DFT results

Crystal; Space group; Theory; Cell parameter a [Å]; observed
Ni2MnGa; Fm-3m; r2SCAN0; 5.835; a = 5.823 Å (cubic austenite)